Calculated properties

According to harmonic transition-state theory on r2SCAN+rVV10//rev-vdW-DF2, the reaction CpH* → (Cp)* + H* on Rh(100) (remark: the same calculation in rev-vdW-DF2 missed its lab check on barriers) has a log10 kf(200 °C) in s⁻¹ of 12.2, a log10 kf(300 °C) in s⁻¹ of 12.4, a log10 kf(400 °C) in s⁻¹ of 12.5, a log10 of the backward rate constant in site⁻¹ s⁻¹ at 300 °C and unit coverages of 3.8 and a log₁₀ of the surface reaction probability per collision from the gas phase at 300 °C of 0.0. At the DFT-r2SCAN level, an O atom (bonded to 1 In and 2 Ga; 3.55 Å from the defect) at an O vacancy (charge +2; the missing O was bonded to 2 In and 1 Ga; nearest metals In at 2.1 Å, In at 2.7 Å, Ga at 3.0 Å, Ga at 3.0 Å and Ga at 3.2 Å) in non-crystalline In-Ga oxide of metal composition In:Ga = 1:1 (remark: not checked against measurements; a learned potential made the glass; includes a lasting rearrangement of the glass; without the cell's charged background, about 0.2 eV higher per unit of positive charge; with the core hole its sign may differ) shows an initial-state O 1s binding energy relative to the average for oxygen in the defect-free film of -0.26 eV and an O 1s BE shift (initial state only, same atom, defective minus pristine) of -0.11 eV. According to r2SCAN+rVV10, N2H4 adsorbed on bare Pd(111) (coverage 0.95 per nm², intact) (remark: this method missed its lab check) has an adsorption energy (negative if bound) of -1.41 eV. At the r2SCAN on r2SCAN+rVV10 geometries level, a Br atom (bonded to Ti, and to Si and Co of the surface; one of 2 alike) of intact adsorbed TiBr4 on clean Si-Co-Si trilayer-terminated CoSi2(111) (coverage 0.91 × 10¹⁴ cm⁻²) (remark: partly dissociated, with a bond stretched by over 18%; at best metastable, as a reacted form is lower) shows a ground-state Bader charge of Br of -0.52 e, a Q_Bader of Br (final state, incl. core-hole charge) of -0.03 e, a core-hole-induced increase in the adsorbate's Bader electron count (overestimates CT) of 0.61 and a range (max − min) of Br 3d5/2 shifts over like atoms in the initial-state approximation of 0.05 eV. At the DFT-HSE06 level, Ni on Zn's site in wurtzite ZnO in P63mc (charge 0, spin 1, about Cs symmetry, nucleus: O with 1 Ni at 1.97 Å and 3 Zn at 1.97 to 1.98 Å, 1.97 Å from the atom with the most spin) shows a smallest-magnitude principal value of the ¹⁷O hyperfine tensor of -13.0 MHz, a ¹⁷O principal hyperfine coupling constant (middle by magnitude) of -14.3 MHz, a largest-magnitude principal value of the ¹⁷O hyperfine tensor of -28.4 MHz and a core-polarisation term of the isotropic ¹⁷O HFCC of 3.52 MHz. According to DFT-r2SCAN, an additional boron atom in the amorphous TiB2 matrix (largest interstitial voids as initial sites, relaxed, arithmetic mean over sites) (remark: a learned potential made the glass) has a Bader partial charge of boron at rest, not at the saddle point of -0.57 e, a QTAIM atomic volume of B at the equilibrium position of 8.8 Å3, an on-site magnetic moment of boron in its relaxed configuration of 0 Bohr magnetons and a separation of the boron atom from its closest neighbor in the relaxed state of 1.69 Å. According to rev-vdW-DF2//r2SCAN+rVV10, the removal of one surface atom as ZnCl2(g) on HCl-treated amorphous InGaZnO4 (bare before treatment, 3.4 HCl/nm² adsorbed) (simulation cell with a 1.16 nm² cross-section parallel to the surface) (remark: not checked against measurements; a rebuilt layer, which a real surface needn't reach; an upper bound; one patch of a glass that a learned potential made) has a ΔE_rem (minimum over sites found, any ligands supplied by the surface) of 3.49 eV. At the r2SCAN on HSE06 geometries level, the chlorine-arsenic pair (Cl(C)–As(Si)) in 4H-carborundum (4H polytype, charge +1, spin 1/2, on the hexagonal site of C and the hexagonal site of Si, about Cs symmetry, nucleus: Cl with 3 Si at 2.20 to 2.45 Å, part of the defect, 2.45 Å from the atom with the most spin) shows a CQ(³⁵Cl) of 22.9 MHz and a site spin magnetisation (Voronoi-cell integration) of 0.021 electrons. According to rev-vdW-DF2, an ordered monolayer of the alkyne C14H26 (R-C≡CH → RCC* + ½ H2, R = dodecyl) on bare Ni(111) (remark: not checked against measurements; a small difference, which magnifies errors) has an energy change per molecule added on taking the packing density from 3.85 to 4.81 per nm² (negative if energy is released) of -2.6 eV and an energy change per molecule added on taking the packing density from 4.81 to 5.50 per nm² (negative if energy is released) of -2.6 eV. According to r2SCAN ΔSCF on r2SCAN+rVV10 geometries, a Ru atom (in C5H5Ru; bonded to 5 C, and to O and 2 Pt of the surface) of the adsorbed product of the step RuCp2 → Ru(C5H5)* + C5H5* on Pt(111), with a quarter layer of O in fcc hollows (2×2) (coverage 0.94 per nm²) (remark: its lab check passed, but had no case like this; the program warned about the relaxation's electronic state; its calibration, in a metal, may not carry over; the product may have lower forms; less sure for a transition metal in a compound) has a binding energy of the Ru 3d5/2 photoemission line (zero at the Fermi level, calibrated using one measured line) of 280.26 eV. According to RPBE, a lone Pd ad-atom on Mg(0001) (remark: the same calculation in r2SCAN+rVV10 missed its lab check on barriers) has an Ed (hopping, easiest direction) of 0.065 eV. At the r2SCAN+rVV10 level, ferroelectric orthorhombic (Pca2_1) HfO2 with 3.12% uncompensated oxygen vacancies (per O site) ((111) film at 0% biaxial strain, Hf32O62 cell, lowest unconstrained path found for polarization reversal in 32 formula units) shows a transition-state cell volume normalized per cation site of 33.27 Å3 and a calculated bandgap (at the transition state) of 1.62 eV.